Computed values

## TiB2 (titanium diboride) (space group #191), vacancy-mediated rhenium diffusion, on Ti's site, paired with a vacancy of Ti, rich limits set by the pure elements or spontaneous vacancies, ignoring other compounds
PBEsol on r2SCAN geometries results
remark: the same calculation in r2SCAN missed its lab check; may not be converged with the cell's size; diffusion in real samples may be far faster
activation energy of diffusion with equilibrium vacancies, Ti-rich: 12.10 eV
activation energy of diffusion with equilibrium vacancies, B-rich: 8.72 eV

## hydroxylated wurtzite ZnO(0001), with 5.6 bridging OH per nm², surface Zn atom (bonded to 4 O, and to F of the adsorbate; 1.1 Å below the adsorbate-free surface's top heavy atom) beside intact adsorbed ClF3, coverage 0.92 per nm²
PBEsol ΔSCF on r2SCAN+rVV10 geometries results
remark: its lab check passed, but had no case like this; the slab has an unscreened polarization field; partly dissociated, with a bond stretched by over 18%; the slab's own field lowers the top's lines by roughly 0.2 eV against the substrate's; its calibration, in a metal, may not carry over; at best metastable, as a reacted form is lower; a bond of the surface opens
E_B(Zn 2p3/2) (adsorbate-free surface E_vac = 0, calibrated to one experimental line): 1024.26 eV

## HF-treated Si(111) (starting termination of one H per top Si, uptake of 1.7 HF per nm²), recoil ejection of Si(SiH)F2 from the surface, kick along the outward normal to the group Si(SiH)F2 as a whole, which has 3 Si-Si bonds to the surface and whose Si lies 2.98 Å below the highest atom, 1.15 nm² cell at 0 K, one trajectory after a recoil of 24.88 eV
r2SCAN molecular dynamics results
largest force drawing Si(SiH)F2 back toward the surface: 4.99 eV/Å
Δz of Si(SiH)F2 at F_max: 1.39 angstrom
SiF2(SiH) desorption angle, measured from the normal as it comes clear: 0 deg
E_∥ of SiF2(SiH) as it clears the surface: 0.00 eV
rotation-vibration kinetic energy of the SiF2(SiH) fragment as it breaks free of the surface: 0.64 eV
instantaneous kinetic energy of the substrate atoms as the SiF2(SiH) breaks clear: 0.23 eV

## α-Al2O3(0001), initially bare, with O replaced by 2 F at 0.7 per nm², recoil ejection of AlF from the surface, kick along the outward normal to the group AlF as a whole, which has 2 Al-O and 1 Al-F bonds to the surface and whose Al lies 1.63 Å below the highest atom, 1.37 nm² cell at 0 K
DFT-r2SCAN results
mean partial charge from Bader analysis on the oxygen attached to it before momentum transfer: -1.64 e

## amorphous-phase SiO2, θ(F) = 4.1 nm⁻², etch step (*O)SiF3 + F(g) → *O• + SiF4(g) (F• breaking the last Si-O back bond, from the Si side; once the site has reacted with 1 HF), at a site where one Si atom starts bonded to F at 1.56, F at 1.56, F at 1.57, O at 1.60 Å, 1.45 nm² cell
HSE06-D3(BJ)//r2SCAN+rVV10 results
remark: not checked against measurements; one patch of a glass that a learned potential made; one site of one small amorphous model; the surface is metastable, as it has a lower form
adsorption energy before reaction (negative if bound): -0.05 eV
reaction energy ΔE = E(separated products) − E(separated reactants): -0.54 eV
reaction energy from the separated reactants to the adsorbed products, before desorption: -0.80 eV
desorption energy (E_des) of the gas-phase product: 0.25 eV

## a-InZnO (In:Zn = 5:1), O atom (bonded to 4 In; 3.58 Å from the defect) at interstitial H (charge -1; as a hydroxyl; nearest metals Zn at 2.4 Å, Zn at 2.4 Å, Zn at 2.5 Å, In at 2.5 Å and In at 3.1 Å)
DFT-r2SCAN results
remark: such values missed their lab check; a learned potential made the glass; metals trap two of the electrons, and in HSE06 such forms are almost never as stable as charge +1; includes a lasting rearrangement of the glass
¹⁷O quadrupolar coupling constant C_Q: -2.44 MHz
η (EFG): 0.79

## anatase titania (space group #141), Ni_Ti, charge -1, spin 1/2, about D2d symmetry, nucleus: Ti with 6 O at 1.85 to 1.99 Å, 3.75 Å from the atom with the most spin, mean of 4 alike
PBEsol on HSE06 geometries results
∫(ρ↑ − ρ↓) dV over the atom's Voronoi cell: 0.019 electrons

## amorphous InGaZnO_x (In/Ga/Zn molar ratio 2/1/3), O atom (neighbours Ga at 1.95 Å (which has 5 O), Zn at 2.11 Å (3 O), In at 2.34 Å (5 O), In at 2.36 Å (6 O), In at 2.46 Å (5 O); 2.1 Å from the defect) at an O vacancy (charge 0; the missing O was bonded to 2 In and 1 Zn; nearest metals Zn at 1.3 Å, In at 2.1 Å, In at 2.2 Å, Ga at 2.9 Å and Ga at 3.0 Å)
DFT-r2SCAN results
remark: not checked against measurements; a learned potential made the glass; with the core hole its sign may differ
initial-state O 1s core-level shift (CLS) from the mean O binding energy in the defect-free film: 0.45 eV
change in the atom's initial-state O 1s binding energy on introducing the defect: 0.55 eV